First-principles data

We ran r2SCAN+rVV10 on Mn3PtS8 (R-3m, no. 166) and found that its lattice parameter a is 6.781 angstrom, its unit cell dimension c is 17.16 angstrom, its ρ is 4.492 g/cm³, its mean NN distance is 2.348 angstrom and its average interlayer spacing is 5.721 angstrom.